Computed values

Within HSE06 on r²SCAN geometries, an O atom (bonded to 1 In, 1 Ga and 1 Zn; to 1 In, 1 Ga and 2 Zn without the defect; 1.86 Å from the defect) at interstitial H (charge -1; as a hydroxyl; nearest metals Ga at 2.2 Å, Zn at 2.4 Å, Ga at 2.4 Å, In at 2.9 Å and Ga at 3.0 Å) in amorphous InGaZnO4 (remark: such values missed their lab check; a learned potential made the glass; metals trap two of the electrons, and in HSE06 such forms are almost never as stable as charge +1; includes a lasting rearrangement of the glass) is found to have a ¹⁷O NMR quadrupolar coupling parameter C_Q of 4.60 MHz.
Within PBEsol on r²SCAN+rVV10 geometries, LaScO3 crystallized in a perovskite lattice ((111) film at -2% biaxial strain, space group P21/c, pseudocubic axes a ≤ b ≤ c) (remark: not checked against measurements) is found to have a mean Z*_aa(La) of 3.99 e, a mean lanthanum dynamical effective charge along the b axis of 4.34 e, a mean Z*_cc(La) of 4.34 e, a mean Z*_aa(Sc) of 4.08 e, a mean scandium dynamical effective charge along the b axis of 4.05 e and a mean Z*_cc(Sc) of 4.05 e.
Within r²SCAN on HSE06 geometries, a carbon–fluorine defect pair (C_Si–F_O) in alpha-quartz silicon dioxide (charge 0, spin 1/2, about C1 symmetry, nucleus: C with 3 O at 1.34 to 1.37 Å, part of the defect and with the most spin) is found to have an atomic spin population (Voronoi partitioning) of 0.672 electrons.
Within HISS, the hydrogen interstitial in ordered Hf0.5Zr0.5O2 [Pc] (net spin 0 μB at charge +1 and 1 μB at charge 0) (remark: one charge is never the lowest (negative U); from an extrapolated curve; such barriers missed their lab check, and real ones can be far lower) is found to have a height of the crossing point above the initial-state minimum in the configuration coordinate diagram, electron capture at q = +1 of 0.07 eV and an E_b (Marcus), electron capture, q = +1 of 0.09 eV.
the gas-phase reaction GeBr2 → GeBr + Br was studied in PBE0-D3(BJ), where its Ge-L bond length in the reactant (L = leaving ligand, bound through Br) equals 2.337 angstrom, its total Mayer-Wiberg bond order to the leaving ligand equals 1.11, its relaxed bond stiffness (inverse compliance) of the bond being cleaved equals 178 N/m, its Bader charge of the leaving ligand in the reactant equals -0.49 e and its non-ZPE-corrected dissociation energy to fragments in their unrelaxed geometries equals 357 kJ/mol.
Within HSE06 (partly with r²SCAN force constants) + T-matrix and Boltzmann transport, a substitutional chlorine impurity at the oxygen site in monoclinic gallia (threefold (two octahedral Ga neighbors) O site, charge +1, no free-carrier scattering, 1e20 defects/cm³, averaged over directions) (remark: the same calculation in r2SCAN missed its lab check on dopants that give free carriers) is found to have a LTC at 300 K with the defect modelled solely by its mass difference ΔM of 16.1 W/(m K).
Within r2SCAN, Cr_Ag at the ISF on the (111) plane in elemental silver (Ag) [Fm-3m] (remark: this method missed its lab check) is found to have a Δγ per 1% of sites (dilute random solution estimate) of 0.4 mJ/m².
Within DLPNO-CCSD(T)/CBS//B3LYP-D4 plus ωB97M-V/SMD solvation with no outer waters, HPO4²⁻ binding to [In(H2O)6]³⁺ in water to give [In(HPO4)(H2O)5]⁺ with release of H2O (ligand, in any protonation state: phosphate) (remark: the same calculation in ωB97M-V/SMD missed its lab check; the method's mean absolute error on like measurements is 9.5 log units) is found to have a decadic logarithm of the complexation constant at 25 °C of 22.6.
Within r²SCAN+rVV10, the reaction (O)2Al(OiPr)* + H2O → (O)2Al(OH)* + iPrOH (co-reactant's ligand exchange; following O-H* + AlMe2(OiPr) → O-AlMe(OiPr)* + CH4 and then O-H* + O-AlMe(OiPr)* → (O)2Al(OiPr)* + CH4; the grafted Al is bonded to one Al, two O and one OH of the surface) on α-Al2O3(0001), hydroxylated, 15.3 bridging OH groups/nm² (1.37 nm² cell) is found to have a R(H-O) in the transition-state geometry, new bond of 1.19 angstrom, a R(Al-O) in the transition-state geometry, new bond of 1.92 angstrom, a TS bond length of the O–H bond that is cleaved of 1.26 angstrom, a TS bond length of the Al–O bond that is cleaved of 1.86 angstrom and a lower bound on the imaginary frequency of the transition state of 957 1/cm.
aq. H2O2 oxidation of SiH2(OH)-GeH3 (Si-Ge bond, SiGe cluster model) (3 further explicit waters, etchant at 1 mol/L, multistep oxidation) was studied in ωB97M-V/C-PCM//B3LYP-D4 (remark: this method missed its lab check; ωB97M-V's barriers for Ge and SiGe are far above those from measured etch rates), where its Δ‡G at 25 °C (greatest increase from the reactants or any preceding local minimum) equals 88.3 kJ/mol and its log10 of the per-bond transition state theory rate in s⁻¹ at 25 °C in 1 M etchant equals -2.7.
Within optB88-vdW on rev-vdW-DF2 geometries, an ordered monolayer of the amine C10H6F17N (R-NH2 → RNH2*, R = 1H,1H,2H,2H-perfluorodecyl) on clean monoclinic HfO2(-111) (remark: not checked against measurements; a small difference, which magnifies errors) is found to have a ΔE_rxn per additional molecule for a coverage change from 2.29 to 3.44 nm⁻² (exothermic if negative) of -1.8 eV.
a shorted capacitor of polar (Pca21) Hf0.5Zr0.5O2 (001) between Mo(110) electrodes (8 cation planes thick, ordered alloy, bcc Mo strained to fit the film, abrupt single-domain model, polarization counted from cubic fluorite, with Ta in place of all the outermost cations and 1/2 O added for each outermost cation at its top interface, polarized toward the top interface) was studied in TASK on r²SCAN+rVV10 geometries (remark: not checked against measurements), where its top-interface n-type SBH change from its stoichiometric value equals -0.15 eV.